Calculated properties

Q: What does PET-MAD-S 1.6 (machine-learned potential) give for Mg3Au2 in R-3m?
A: The softest optical mode frequency at q = 0 (negative if unstable) is 40.19 cm^-1.

Q: What does DFT (r2SCAN) give for Zr3AgZn2 in P4/mmm (+1.6% biaxial strain in the (001) plane, other dimensions held)?
A: The softest optical mode frequency at q = 0 (negative if unstable) is 77.88 cm^-1.

Task: estimate the Stillinger-Weber (force field) result for CdHgZn2Te4 in Cm.
Answer: softest optical mode frequency at q = 0 (negative if unstable) 47.06 cm^-1

Q: What does DFT-PBEsol give for AcBr2I in Cmcm?
A: The softest optical mode frequency at q = 0 (negative if unstable) is 40.99 cm^-1.

Task: estimate the rVV10 result for NbSe2Br2 in C2/m (on the lattice of NbSe2I2).
Answer: softest optical mode frequency at q = 0 (negative if unstable) 38.37 cm^-1

Task: estimate the DFT (r2SCAN) result for CaOCl in C2/m.
Answer: softest optical mode frequency at q = 0 (negative if unstable) 83.34 cm^-1, lattice thermal conductivity at room temperature, averaged over x, y and z 3.836 W m⁻¹ K⁻¹ and average κ_L at room temperature (isotopically pure) 3.869 W m⁻¹ K⁻¹

Task: estimate the DFT-PBEsol result for RuMo2W3 in P4/mmm.
Answer: softest optical mode frequency at q = 0 (negative if unstable) 94.25 cm^-1

Task: estimate the PBEsol+U result for delafossite LaCuO2 in R-3m (-1.2% biaxial strain in the (0001) plane).
Answer: softest optical mode frequency at q = 0 (negative if unstable) 116.8 cm^-1

Q: What does DFT (r2SCAN) give for PdAs2 in C2/c?
A: The softest optical mode frequency at q = 0 (negative if unstable) is 81.27 cm^-1, the lattice thermal conductivity at room temperature, averaged over x, y and z is 21.51 W m⁻¹ K⁻¹ and the average κ_L at room temperature (isotopically pure) is 21.99 W m⁻¹ K⁻¹.

Task: estimate the SevenNet-l3i5 (machine-learned potential) result for Pd4Mo in I4/m (+1% biaxial strain in the (001) plane).
Answer: softest optical mode frequency at q = 0 (negative if unstable) 107.8 cm^-1

Task: estimate the DFT (r2SCAN) result for MoZnO4 in P2/c (-4.5% biaxial strain in the (100) plane).
Answer: softest optical mode frequency at q = 0 (negative if unstable) 107.0 cm^-1

Task: estimate the hybrid DFT (HSE06) result for MoHf3C4 in Cmmm.
Answer: softest optical mode frequency at q = 0 (negative if unstable) 107.2 cm^-1